DFT results

trigonal MgLaNi₂Bi₂ in P-3m1, trigonal by PBEsol => V/N 21 Å^3/atom
rhombohedral NaZr₂BiTe₂ in R-3m, rhombohedral by LDA => V/N 27 Å^3/atom
monoclinic MgCdHgZnSe₄ in Pm, monoclinic by GW (G₀W₀@r2SCAN) => theoretical lowest direct bandgap 1.661 eV
orthorhombic MoCo₂ in Cmcm, orthorhombic by r²SCAN => V/N 12 Å^3/atom
rhombohedral CsAcSeTe in R3m, rhombohedral by HSE06+BSE => lowest direct exciton binding energy 0.389 eV, optical gap (lowest bright exciton) 2.632 eV, refractive index at 589 nm including excitonic effects 2.684
tetragonal Ba₂GeO₄ in I4/mmm, tetragonal, +1% [001] uniaxial strain by r²SCAN (remark: without LO-TO splitting) => highest phonon wavenumber at q = 0 (without LO–TO splitting) 524 cm^-1
PbTe in P63/mmc by PET-OMAD-S (machine-learned potential) => Hill-averaged shear modulus GH 14.06 GPa, Young's modulus (Voigt–Reuss–Hill average) 37.39 GPa, C11 40.63 GPa, C12 30.52 GPa, C13 32.39 GPa, C33 69.98 GPa [lab value: PbTe (Fm-3m): shear modulus = 21.1 GPa (300 K, from measured sound speeds, ultrasonic pulse-echo), Young's modulus = 54.1 GPa (300 K, ultrasonic pulse-echo)]
rhombohedral HfNbC₂ in R-3m, rhombohedral, under biaxial strain of +2% in the (11-20) plane by HSE06 => Fermi-surface average of vF 7.270 10⁵ m/s